{"compound": "otherwise H-terminated Si(001)-(2×1)", "system": "reaction SiH4(g) → SiH3* + H* (dissociative adsorption) at neighbouring atoms of two dimers in one row (bare Si and bare Si), 2.36 nm² surface cell", "method": "r²SCAN+rVV10", "remark": "the saddle may be that of another motion", "zero-point vibrational energy (ZPVE) correction to the barrier height, measured from the adsorbed state [eV]": -0.03, "ZPE(TS) − ZPE(separated reactants) [eV]": 0.00}
{"compound": "bare α-quartz SiO2(0001), closed by siloxane bridges", "system": "etch step (*O)4Si + HF(g) + NH3(g) → (*O)3SiF + *OH + NH3(g) (HF breaking the Si-O back bond, with NH3 as the proton's relay), 1.44 nm² surface cell", "method": "r²SCAN+rVV10", "remark": "the saddle covers only part of the step", "ZPE correction to Ea (adsorbed state → TS) [eV]": -0.01, "ΔZPE (separated reactants → TS) [eV]": 0.14}
{"compound": "clean Si0.5Ge0.5(001)-2×1", "system": "reaction AsH3(g) → AsH2* + H* (dissociative adsorption) at the two atoms of one dimer (bare Si and bare Si), 2.46 nm² cell", "method": "r²SCAN+rVV10", "remark": "one random arrangement of the alloy", "zero-point vibrational energy (ZPVE) correction to the barrier height, measured from the adsorbed state [eV]": -0.08, "ZPE(TS) − ZPE(separated reactants) [eV]": -0.01, "ZPE shift of the initial-state adsorption energy (before reaction) [eV]": 0.07, "zero-point energy correction to the reaction energy from the separated reactants to the product [eV]": 0.06}